Formula  Case  Theory  Remark  HSE06 donor charge transition level below the conduction band minimum [eV]  HSE06 depth of the defect's deepest level from the nearer band edge [eV]
anatase (TiO2)  substitutional Nb impurity at the Ti site  a hydrogen-like model (on r²SCAN's band mass)  a hydrogen-like estimate  0.00  0.00